Simulation summary

We ran r2SCAN + transition-state theory on an O vacancy in amorphous In-Ga-Zn oxide (In:Ga:Zn = 2:3:1) (mean over samples) (remark: a learned potential made the glass; not checked against measurements) and found that its activation energy for defect diffusion (charge +2, 100–400 °C) is 1.53 eV. We ran r2SCAN on HSE06 geometries on a substitutional Zn dopant paired with a substitutional Zn dopant (Zn(Si)–Zn(Si)) in diamond cubic Si (Fd-3m) (q = +1, S = 1/2, ~C_2h) (remark: probably depends on the cell's size; sensitive to the k-mesh) and found that its spin population summed over all Si atoms is 0.90 electrons and its spin population summed over all Zn atoms is 0.10 electrons. When the step c-[CH2CH2CH2CH2CH2](ad) → c-[CH2CH2CH2CH2CH](ad) + H(ad) on the Si-terminated (011) facet of IrSi (b < a < c) is calculated with harmonic transition-state theory on RPBE//rev-vdW-DF2, the log10 of the backward rate constant in site⁻¹ s⁻¹ at 300 °C and unit coverages is 2.0 and the log10 of the reaction probability per gas-surface collision at 300 °C is -15.6. We ran DFT-r2SCAN on a Pb atom occupying a Zn lattice site (Pb(Zn)) in wurtzite ZnO (charge +2, atom: Zn with 4 O at 1.93 to 2.07 Å, 3.3 Å from the defect) and found that its Zn Bader charge q (ground state) is 1.28 e and its Δq_Bader(Zn) relative to the pristine bulk is 0.01 e. We ran DFT-HSE06 on orthorhombic TiNi2Cu (Pmmn) (a < b setting) (remark: not checked against measurements) and found that its a-axis ρ₀λ figure of merit in the constant-mean-free-path approximation is 9.58 ×10⁻¹⁶ Ω m², its resistivity–mean free path product for transport along b, constant-λ approximation is 9.58 ×10⁻¹⁶ Ω m², its (ρ₀λ)_c, constant mean free path is 23.4 ×10⁻¹⁶ Ω m² and its orientation-averaged ρ₀λ figure of merit in the constant-mean-free-path approximation is 11.9 ×10⁻¹⁶ Ω m². When an O atom (bonded to 1 Ga at 1.85 Å, 1 Zn at 1.96 Å and 1 In at 2.17 Å; 2.3 Å into the amorphous InGaZn4O7 from the interface) in a stack of amorphous HfO2 on amorphous InGaZn4O7 is calculated with HSE06 ΔSCF (remark: atoms' shifts narrowly missed their lab check; one small model of the interface), the O 1s core-electron binding energy shift (ΔCEBE), with the a-InGaZn4O7 interior average set to zero is 0.04 eV. When an O atom (bonded to 1 In and 3 Zn; 2.89 Å from the defect) (the lower in shift of 2 such) at an O vacancy holding one H (charge +1; as H on metal; the missing O was bonded to 1 In and 4 Zn; nearest metals Zn at 1.8 Å, Zn at 2.2 Å, In at 2.2 Å, Zn at 2.6 Å and Zn at 2.7 Å) in amorphous In-Zn mixed oxide with a molar In-to-Zn ratio of 1:5 is calculated with DFT-r2SCAN (remark: not checked against measurements; a learned potential made the glass; without the cell's charged background, about 0.2 eV higher per unit of positive charge; with the core hole its sign may differ), the initial-state O 1s core-level binding energy shift relative to the O average in the defect-free film is -0.01 eV and the initial-state O 1s core-level binding energy shift relative to the same atom in the defect-free structure is -0.21 eV. When a free-standing (100) film of 3 cation layers cut from tetragonal (P42/nmc) HfO2 (indexed on a 3.6 × 3.6 × 5.2 Å cell, bare) is calculated with one-shot HSE06 on r2SCAN+rVV10 orbitals and geometries (remark: not checked against measurements), the total energy of the corresponding bulk phase relative to the bulk m-phase (P21/c) is 155.5 meV per cation.